Calculated properties

1. silicon diffusion in the Cu lattice: r2SCAN (remark: this method missed its lab check) activation energy including any defect formation 1.82 eV
2. platinum diffusion along the Σ5 (310)[001] symmetric tilt grain boundary in fcc rhodium: r2SCAN (remark: this method missed its lab check; may depend on the cell's width) activation energy including any defect formation (along [001]) 1.62 eV, activation energy in the easiest direction minus the bulk's -1.99 eV, activation energy in the easiest direction minus the bulk's, plus the segregation energy -2.18 eV
3. In diffusion along the [1-100] symmetric tilt boundary with a (11-21) boundary plane in hcp Ru: r2SCAN (remark: this method missed its lab check) activation energy including any defect formation (along [1-100]) 3.19 eV, activation energy including any defect formation (along [11-2-6]) 3.21 eV, activation energy in the easiest direction minus the bulk's -1.58 eV, activation energy in the easiest direction minus the bulk's, plus the segregation energy -2.12 eV
4. N lattice diffusion in face-centred cubic Ir: PBEsol (remark: the same calculation in r2SCAN missed its lab check) activation energy including any defect formation 2.10 eV